At the r2SCAN level, a Ga atom (bonded to 4 O; to 5 O without the defect; 2.46 Å from the defect) at an O vacancy (charge +2; the missing O was bonded to 1 In, 2 Ga and 1 Zn; nearest metals In at 2.4 Å, Ga at 2.5 Å, Zn at 2.5 Å, Ga at 2.7 Å and Ga at 3.3 Å) in amorphous InGaZnO4 of low density (5.53 g/cm³) (remark: not checked against measurements; a learned potential made the glass; without the cell's charged background, about 0.2 eV higher per unit of positive charge; with the core hole its sign may differ) shows an initial-state Ga 1s binding energy relative to the average for gallium in the defect-free film of -0.38 eV and an initial-state Ga 1s core-level binding energy shift relative to the same atom in the defect-free structure of -0.30 eV.